Calculated properties

According to WC, Co4AgPd3 [R-3m] (remark: doubtful: it includes the strain energy of another functional's geometry) has a formation energy referenced to the R-3m phases of CoAg and CoPd of 14.14 meV atom⁻¹.